C15 Laves phase BaPt$_2$, (111) surface plane, Pt termination above Ba and, on the other side, Ba termination above 3 Pt by DFT (r2SCAN) -> average surface energy of the two slab faces 0.97 J/m2, isotropic part of the mean tensile surface stress 2.9 N/m
SrZnBi2(001) surface in I4/mmm, tetragonal, terminated by half a layer of Sr over Bi and, on the other side, terminated by half a layer of Sr over 2 Bi by r2SCAN+rVV10 -> average surface energy of the two slab faces 0.77 J/m2, isotropic part of the mean tensile surface stress -0.4 N/m
Ca$_2$MgPt$_2$ in Immm, (101) surface plane, Mg termination above Ca and, on the other side, Ca termination above 2 Pt by DFT (r2SCAN) -> average surface energy of the two slab faces 1.06 J/m2, isotropic part of the mean tensile surface stress 1.5 N/m
YFeNi$_4$ in Cmmm, (001) surface plane, FeNi$_2$ termination above YNi$_2$ and, on the other side, YNi$_2$ termination above FeNi$_2$ by DFT (r2SCAN) -> average surface energy of the two slab faces 2.23 J/m2, isotropic part of the mean tensile surface stress 1.3 N/m